Simulation summary

Task: estimate the RPBE ΔSCF on r²SCAN+rVV10 geometries result for a surface Rh atom (bonded to 9 Rh, and to C and Mg of the adsorbate; 0.2 Å above the adsorbate-free surface's top heavy atom) beside intact adsorbed MgCp2 on clean (111) surface of rhodium (coverage 1.01 per nm²) (remark: its lab check passed, but had no case like this; partly dissociated, with a bond stretched by over 18%; at best metastable, as a reacted form is lower).
Answer: Rh 3d5/2 binding energy (referenced to the Fermi level, calibrated to one measured line) 306.90 eV and Rh 3d5/2 chemical shift referenced to the substrate's own Rh 3d5/2 line -0.32 eV